Calculated properties

[r2SCAN+rVV10 with HSE06 band edges] Bi₂O₃(1̄01) (bismite type) covered by Ir(001): n-type SBH = 1.80 eV
[r2SCAN+rVV10 with HSE06 band edges] InSe monolayer supported on ZrSiS (remark: this method failed a lab check: a barrier's change between two contacts, against spectra): n-type SBH = 0.702 eV, p-type SBH = 1.71 eV
[r2SCAN+rVV10 with HSE06 band edges] Zr₅Te₄(110) [I4/m]/KH(100) [Fm3̄m] stack (remark: this method failed a lab check: a barrier's change between two metals on one substrate): n-type SBH = 1.36 eV, p-type SBH = 3.14 eV
[r2SCAN+rVV10] ReB₂(112̄0) (rhenium diboride type) covered by Ag(001): interfacial cleavage energy = 2.77 J/m², effective work of adhesion min(W_sep, 2γ_metal) = 2.59 J/m², contact angle θ = 0 degrees, interfacial distance = 2.07 Å
[r2SCAN+rVV10] film of CoSi₂(110) [Fm3̄m] on LaAlO₃(110) [Pm3̄m] (remark: this method failed a lab check: work of separation): work of separation (WoS) = 1.85 J/m²
[r2SCAN+rVV10] film of PtSb(101̄0) [P6₃/mmc] on GeS(100) [Pnma]: shortest nearest-neighbour distance across the interface = 3.08 Å, interface dipole potential = 0.18 eV
[DFT-r2SCAN] amorphous Zr₀.₇Nb₀.₃O₁.₃₁N₀.₅₆/GaN (remark: a learned potential made the glass): dielectric film density = 5.331 g/cm^3, gate dielectric optical permittivity ε_opt = 5.913
[dielectric-dependent PBE0] amorphous Ga₀.₇Ti₀.₃ON₀.₄₃/MoS₂ monolayer (remark: a learned potential made the glass; this method failed its lab check): computed band gap of the dielectric = 4.159 eV
[r2SCAN+rVV10] P-31m SrSb2O6(10-11) on C2/c Ta2O5(100): work of separation (WoS) = 1.32 J/m², shortest nearest-neighbour distance across the interface = 2.01 Å, interface dipole potential = -0.87 eV
[r2SCAN+rVV10] C(0001) (graphite structure) covered by Sb(0001) (remark: this method failed its lab check): interfacial cleavage energy = 0.27 J/m², effective work of adhesion min(W_sep, 2γ_metal) = 0.27 J/m², contact angle θ = 95 degrees; vs experiment: Sb on C (diamond): work of adhesion 0.18 J/m² (liquid metal, contact angle)
[r2SCAN+rVV10] film of MgSb₂O₆(100) [P4₂/mnm] on KAs(001) [P2₁2₁2₁]: work of separation (WoS) = 0.89 J/m², shortest nearest-neighbour distance across the interface = 2.43 Å, interface dipole potential = 4.27 eV
[DFT-HSE06] chlorine in an interstitial site at the Si(110)/SiO₂ interface, abrupt-interface model, 1.59×10¹⁴ per cm² (remark: another sort of site lies lower; a nearly equal site gives another shift; a lone dopant may differ; an idealized interface; this method failed its lab check): interfacial segregation energy (Si bulk reference) = -2.01 eV, dopant-induced potential step at the SiO₂/Si interface (positive when SiO₂ bands rise relative to Si) = 0.27 eV
[r2SCAN+rVV10] film of AlInP₂(100) [P4̄m2] [zincblende (110)] on RbLaS₂(101̄4) [R3̄m]: work of separation (WoS) = 0.48 J/m², shortest nearest-neighbour distance across the interface = 2.31 Å, interface dipole potential = 1.44 eV
[r2SCAN+rVV10 with HSE06 band edges] Nb₃Se₄(101̄0) [P6₃/m]/NiSi₃P₄(100) [I4̄2m] stack (remark: this method failed a lab check: a barrier's change between two metals on one substrate): n-type SBH = 0.61 eV, p-type SBH = 0.30 eV
[r2SCAN+rVV10] LiNbO₃(112̄0) (lithium niobate type) covered by Cd(0001): interfacial distance = 2.53 Å
[r2SCAN+rVV10] film of C(111) [Fd3̄m] on Rb₂CaH₄(001) [I4/mmm]: shortest nearest-neighbour distance across the interface = 1.10 Å
[r2SCAN+rVV10] film of LiZn(110) [Fd3̄m] on CdSnP₂(110) [I4̄2d]: shortest nearest-neighbour distance across the interface = 2.40 Å, interface dipole potential = -0.48 eV
[DFT-r2SCAN] H-terminated diamond(111) covered by AuCu₃: interface energy per unit area = 0.10 J/m²
[DFT-r2SCAN] crystalline Ta3Pt on amorphous HfO2 with 2 O/nm² between them (remark: a learned potential made the glass): Φ_m of the separated electrode = 4.779 eV, unrelaxed interfacial separation energy per unit area = 3.782 J/m²
[r2SCAN+rVV10] TaN-terminated Ta₂N(1̄21̄1) (ε-Fe2N type) covered by Cu(111): interfacial cleavage energy = 3.39 J/m², effective work of adhesion min(W_sep, 2γ_metal) = 3.39 J/m², contact angle θ = 34 degrees, interfacial distance = 2.12 Å
[r2SCAN+rVV10] film of Ge₂As₂Te₅(0001) [P3̄m1] on CaCrO₄(100) [I4₁/amd]: work of separation (WoS) = 0.31 J/m², shortest nearest-neighbour distance across the interface = 3.04 Å, interface dipole potential = -0.44 eV
[DFT-r2SCAN] SiGe(110) covered by Li: interface energy per unit area = -1.24 J/m²
[DFT-r2SCAN] AlSb(001) covered by Er₃Si₅: interface energy per unit area = 0.30 J/m²
[r2SCAN with hybrid band edges] amorphous Dy₀.₆Al₀.₄O₁.₅/InP (remark: a learned potential made the glass; this method failed its lab check; 4f levels left out): E_c(Dy₀.₆Al₀.₄O₁.₅) - E_c(InP) = 2.722 eV, E_v(InP) - E_v(Dy₀.₆Al₀.₄O₁.₅) = 2.208 eV
[r2SCAN+rVV10 with HSE06 band edges] Ru(101̄0) [P6₃/mmc]/CuBS₂(110) [I4̄2d] stack (remark: this method failed a lab check: a barrier's change between two metals on one substrate): n-type SBH = 1.28 eV, p-type SBH = 1.46 eV
[r2SCAN with hybrid band edges] amorphous Al₀.₉Si₀.₁O₀.₃₄N₀.₈/4H-SiC (remark: a learned potential made the glass): E_v(4H-SiC) - E_v(Al₀.₉Si₀.₁O₀.₃₄N₀.₈) = 0.97 eV
[r2SCAN with HSE06 band edges] crystalline CdW/amorphous Al₂O₃, interfacial oxygen 7 nm⁻² (remark: a learned potential made the glass; doubtful): p-type SBH = 3.403 eV
[r2SCAN with HSE06 band edges] In₃Ru/amorphous HfO₂ (remark: a learned potential made the glass; doubtful): p-type SBH = 3.939 eV
[DFT-r2SCAN] GaN(0001̄) covered by HfRu: interface energy per unit area = 1.85 J/m²
[HSE06 with r2SCAN's spin-orbit shift] WTe2 on PdSe2: computed band gap E_g of PdSe₂ = 2.252 eV, computed band gap E_g of WTe₂ = 1.139 eV
[r2SCAN+rVV10] film of BaTe₂(101) [I4/mcm] on GdTaO₄(001) [P2/c]: work of separation (WoS) = 0.90 J/m², shortest nearest-neighbour distance across the interface = 2.63 Å, interface dipole potential = -0.25 eV
[DFT-HSE06] Ge substituting for Ga at the Au(001)/GaAs(001) interface, 1.56×10¹⁴ per cm² (remark: an idealized interface; the same calculation in r2SCAN failed its lab check on Si and Ge): electron barrier height = 0.68 eV, SBH for holes = 0.67 eV